DFT results

r²SCAN+rVV10 predicts that Cu2NbSe4 (No. 111) has a plasma frequency of 1.71 eV, a rms Fermi velocity of 2.18 ×10⁵ m/s, a resistivity times mean free path of 40.0 ×10⁻¹⁶ Ω m², a lowest plasma frequency of 1.69 eV, a highest plasma frequency of 1.73 eV and a resistivity times mean free path along best axis of 36.3 ×10⁻¹⁶ Ω m².
r²SCAN predicts that Y5Cu4In (No. 123) has a plasma frequency of 4.22 eV, a rms Fermi velocity of 4.84 ×10⁵ m/s, a resistivity times mean free path of 14.2 ×10⁻¹⁶ Ω m², a lowest plasma frequency of 3.71 eV, a highest plasma frequency of 4.46 eV and a resistivity times mean free path along best axis of 12.6 ×10⁻¹⁶ Ω m².